First-principles data

CoFe in P-6m2, +1% [0001] uniaxial strain by GGA-PBE (remark: doubtful) -> density of states N(E) averaged over approximately EF ± 0.2 eV 1.870 states/eV per atom, avg. Fermi velocity vF 2.424 10⁵ m/s, total energy per atom referenced to zero strain 1.527 meV/atom, uniaxial tensile stress (negative in compression) 4.625 GPa